According to r2SCAN with half a core hole, an O atom (neighbours Ga at 1.80 Å (which has 4 O), Zn at 1.91 Å (2 O), In at 2.12 Å (5 O); 3.22 Å from the defect) at an O vacancy (charge 0; the missing O was bonded to 2 In, 1 Ga and 1 Zn; nearest metals Ga at 1.6 Å, Zn at 1.7 Å, In at 2.5 Å, In at 3.2 Å and Ga at 3.8 Å) in low-density amorphous structure of InGaZnO4 at 5.24 grams per cubic centimetre (broadening = 1 eV, energy calibrated to expt. ZnO peak) (remark: such values missed their lab check; a learned potential made the glass) has an O K-edge absorption onset at a cross section of 0.25 Mb of 531.33 eV, a spectral centroid E_c of the oxygen K-edge absorption in the range 528 to 548 eV of 539.19 eV, a location of the 1st of 2 maxima in the O K-edge absorption cross-section of 534.0 eV and an E_peak (O K-edge XAS, 2nd of 2 peaks) of 541.1 eV.
According to r2SCAN with a full core hole, the O atom (of those within 4 Å) whose 1s level changes most at an O vacancy (charge +2) in amorphous In-Ga-Zn oxide (In:Ga:Zn = 2:3:1) (remark: such values missed their lab check; a learned potential made the glass; some sites include a lasting rearrangement of the glass) has an average O K-edge NEXAFS onset energy (7 sites each bonded to 1 In and 2 Ga, 0.25 Mb cross-section criterion, 1 eV broadening, aligned using the experimental ZnO peak) of 532.41 eV, a 4-site average of the K-shell photoabsorption threshold E_th of O in a coordination environment of 1 In, 2 Ga and 1 Zn (0.25 Mb crossing, 1 eV smearing, calibrated to the experimental ZnO peak position) of 532.42 eV, a spectral center of mass of the oxygen K-edge XAS within 528–548 eV, after 1 eV broadening and alignment to the measured ZnO peak, mean over 36 sites of 538.44 eV, a centre of gravity of the oxygen K-edge X-ray absorption from 528 to 548 eV, with 1 eV broadening and the energy scale set by the measured ZnO peak, smallest of 36 site values of 537.75 eV, a center of gravity of the O K-edge absorption spectrum between 528 and 548 eV (broadened by 1 eV, calibrated against the measured peak of ZnO, highest of 36 sites) of 539.00 eV and an O K-edge centroid scatter (1σ, 36 sites) of 0.26 eV.
According to LAK with a full core hole on r2SCAN geometries, an O atom (neighbours Ga at 1.90 Å (which has 5 O), Ga at 1.98 Å (6 O), In at 2.25 Å (6 O), In at 2.29 Å (6 O)) in amorphous indium-gallium oxide (2:1 In:Ga) (undefected host, quenched structure no. 2, broadening width 1 eV, energies corrected to reproduce the experimental peak in ZnO) (remark: such values missed their lab check; a learned potential made the glass) has an O K-edge absorption onset at a cross section of 0.25 Mb of 532.47 eV, a spectral centroid E_c of the oxygen K-edge absorption in the range 528 to 548 eV of 538.66 eV, a location of the 1st of 2 maxima in the O K-edge absorption cross-section of 534.9 eV and an E_peak (O K-edge XAS, 2nd of 2 peaks) of 539.4 eV.